GaHfS$_{3}$ (P3m1)
functional: r2SCAN+rVV10
net magnetic moment: 0.00 μB/atom

Cs2AgAuCl6 (P-1)
functional: r2SCAN+rVV10
formation energy: -1.31 eV/atom

Sr$_{2}$LuTaO$_{6}$ (R$\bar{3}$)
functional: DFT-r2SCAN
formation energy: -3.48 eV/atom

thallium(I) fluoride (TlF) (Pbcm)
functional: r2SCAN+rVV10
shear modulus: 9 GPa
Young's modulus: 24 GPa

U$_{2}$PN$_{5}$ (Cmc2$_{1}$)
functional: DFT-r2SCAN
formation energy: -1.22 eV/atom

LaTiAsO$_{6}$ (P312)
functional: DFT-r2SCAN
formation energy: -2.77 eV/atom

K$_{2}$Ni$_{3}$F$_{12}$ (R$\bar{3}$m)
functional: r2SCAN+U
volume: 13.7 Å³/atom

YCr$_{2}$Ge$_{2}$ (I4/mmm)
functional: DFT-PBE
net magnetic moment: 0.00 μB/atom